formula  space group  method  E_form [eV per atom]
TiNb  P4/mmm  PBEsol  0.08